Computed values

a-InGaZnO$_4$ obtained at a quenching rate of 270 K ps⁻¹, O atom (bonded to 1 In, 1 Ga and 1 Zn at 1.81 to 2.14 Å), quenched, defect-free, sample ID 6
functional: r2SCAN with semicore states
remark: such values missed their lab check; a learned potential made the glass
quadrupole coupling C_Q of ¹⁷O: -4.03 MHz